Computed values

Crystal & Symmetry & Case & Theory & Volume strain ε$_{V}$ [%] \\
\hline
trigonal F$_{6}$NbZn & P312 & at 5 GPa & r2SCAN & -7.382 \\
tetragonal Al$_{2}$GaP$_{2}$Sb & I-4m2 & at 2 GPa & r2SCAN & -2.484 \\
tetragonal MgO$_{2}$Zn & P4/mmm & at 15 GPa & r2SCAN & -6.888 \\
tetragonal As$_{3}$Ca$_{4}$Cu$_{4}$Sb & I4mm & at 10 GPa & r2SCAN & -11.05 \\
rhombohedral HfMgN$_{2}$ & R-3m & at 2.5 GPa & r2SCAN & -1.204 \\
hexagonal Ga$_{2}$PdPtTi$_{2}$ & P-6m2 & at 12 GPa & PBEsol & -6.199 \\
rhombohedral CdP$_{4}$STl$_{4}$ & R3m & at 1 GPa & r2SCAN & -1.726 \\
Mg2Cd2HgTe5 & R3m & at 4.5 GPa & HSE06 & -9.016 \\
tetragonal SnV$_{2}$ & I4/mmm & at 6 GPa & r2SCAN & -3.432 \\
rhombohedral AlBiF$_{6}$ & R-3 & at 4 GPa & HSE06 & -17.64 \\
YVO4 & I41/amd & at 6 GPa & r2SCAN & -3.838 \\
trigonal I$_{6}$MgRbSb & P312 & at 2 GPa & r2SCAN & -12.76 \\
rhombohedral CaN$_{2}$Zr & R-3m & at 3 GPa & r2SCAN & -1.646 \\
alpha-quartz O$_{2}$Si & P3$_{2}$21 & at 4 GPa & r2SCAN & -7.981 \\
rhombohedral Mg$_{4}$Se$_{5}$Zn & R3m & at 3 GPa & r2SCAN & -5.052 \\
rhombohedral As$_{6}$Ga$_{5}$In$_{3}$P$_{2}$ & R3m & at 1 GPa & r2SCAN & -1.421 \\